Simulation summary

At the PET-OMat-S (machine-learned potential) level, Mn2Fe2PdPt5Ni6 (space group Fmm2) shows a volume per atom of 13.2 Å³/atom.